Within r2SCAN+rVV10 with HSE06 band edges, a vertical PtSeS/PbFI heterostructure of monolayers (remark: this method failed a lab check: barrier for holes) is found to have a band offset VBM(bottom layer) − VBM(top layer) of -0.214 eV.

tetragonal Tb2Mg intermetallic [I4/mmm] was studied in r²SCAN, where its hull distance equals 11 meV atom⁻¹.